Calculated properties

- C4NbVW2 (Cmmm, no. 65): DFT-PBEsol density of states within about 0.2 eV of the Fermi energy 0.473 states/eV per atom, isotropic shear modulus μ (Hill approximation) 212.5 GPa, VRH Young's modulus 532.0 GPa, Voigt-Reuss-Hill Poisson ratio ν_VRH 0.252, vL (polycrystal) 7.451 km/s, speed of sound (shear waves, polycrystal) 4.290 km/s
- ZrPt3B (Pm-3m): DFT (LDA) density of states within about 0.2 eV of the Fermi energy 0.878 states/eV per atom
- CuMo2Ru (Fm-3m, no. 225): DFT-HSE06 (remark: without LO-TO splitting) top zone-centre optical mode 198 cm^-1
- CdHgTe5Zn3 (R3m, no. 160): Stillinger-Weber (force field) elastic stiffness coefficient c44 15.54 GPa, Voigt-Reuss-Hill Poisson ratio ν_VRH 0.328, vL (polycrystal) 3.452 km/s, speed of sound (shear waves, polycrystal) 1.748 km/s, Debye temperature (elastic) 186.8 K
- AsNbRu (F-43m, no. 216): DFT-r2SCAN static k value 34
- Fr2PdPtH4 (Amm2): PET-MAD-S 1.6 (machine-learned potential) isotropic shear modulus μ (Hill approximation) 8.35 GPa, VRH Young's modulus 22.27 GPa, max. Γ phonon freq. (computed cell) 1739 cm^-1, alloy formation enthalpy from the Cmcm parent compounds FrPdH2 and FrPtH2 -22.16 meV atom⁻¹, Voigt-Reuss-Hill Poisson ratio ν_VRH 0.334, vL (polycrystal) 2.281 km/s
- IrNb (P4/mmm, no. 123), -0.8% biaxial strain parallel to (110): DFT-r2SCAN density of states within about 0.2 eV of the Fermi energy 0.757 states/eV per atom, average vF 6.458 10⁵ m/s, ΔE vs. the undeformed cell 2.069 meV atom⁻¹, average in-plane normal stress (+ tensile, − compressive) -2.363 GPa
- LaCuSb (P63/mmc): DFT-r2SCAN ρλ figure of merit for c-axis transport 22.20 10⁻¹⁶ Ω m²
- B2InZr2 (Cmmm, no. 65): PET-MAD-S 1.6 (machine-learned potential) (remark: doubtful: it relaxed to a cell whose proportions differ from the given one's by over 8%) lowest optical phonon frequency at Γ (imaginary shown as negative) 91.50 cm^-1
- AgAl3As2Te2 (P-4m2, no. 115): PET-MAD-S 1.6 (machine-learned potential) isotropic shear modulus μ (Hill approximation) 24.33 GPa, VRH Young's modulus 63.65 GPa, elastic stiffness coefficient c11 97.14 GPa, elastic stiffness coefficient c12 24.25 GPa, elastic stiffness coefficient c13 43.06 GPa, elastic stiffness coefficient c33 83.04 GPa
- YScAg4 (C2/m): optB86b-vdW (remark: doubtful: it includes the strain energy of another functional's geometry) E_form -0.3 eV atom⁻¹
- NbSi2C3 (P63mc): DFT (LDA) density of states within about 0.4 eV of the Fermi energy 0.326 states/eV per atom
- Pb3Sn3S2Se4 (P-3m1), +2.25% uniaxial strain along [1-100], other dimensions held: SG4 ΔE vs. the undeformed cell 3.729 meV atom⁻¹, stress along the uniaxial loading direction (positive for tension) 2.032 GPa
- HgAsP (R3m): MACE-MPA-0 (machine-learned potential) (remark: doubtful: it relaxed to a cell whose proportions differ from the given one's by over 8%; without LO-TO splitting) top zone-centre optical mode 332 cm^-1
- Mo2GaC MAX phase (P63/mmc): DFT (LDA) V/N 13 A^3/atom
- Te4TiZr (C2/m, no. 12), at 3 GPa: rVV10 lowest optical phonon frequency at Γ (imaginary shown as negative) 71.68 cm^-1
- CuAl2-type CuIn2, +4.5% shear deformation between [001] and [100]: MS-B86bl density of states within about 0.2 eV of the Fermi energy 0.357 states/eV per atom, ΔE vs. the undeformed cell 2.146 meV atom⁻¹, tangential stress 1.095 GPa
- InSiTe3 (P-31m), -1.6% uniaxial strain along [1-100]: r²SCAN+D3(BJ) ΔE vs. the undeformed cell 1.887 meV atom⁻¹, stress along the uniaxial loading direction (positive for tension) -1.230 GPa
- CdZn4S3Te2 (R3m): DFT-r2SCAN lowest optical phonon frequency at Γ (imaginary shown as negative) 28.53 cm^-1
- half-Heusler FeSbTa: DFT-r2SCAN V/N 17 A^3/atom
- PSe2 (C2): r²SCAN+D3(BJ) lowest optical phonon frequency at Γ (imaginary shown as negative) 27.30 cm^-1
- LaTiNi2Ge2 (P-3m1): DFT (LDA) E_form -0.8 eV atom⁻¹
- AgAl3Ti2 (P3m1, no. 156): DFT-r2SCAN E_form -0.1 eV atom⁻¹
- AsNV2 (P6_3/mmc, no. 194): PET-OMAD-S (machine-learned potential) E_form -0.9 eV atom⁻¹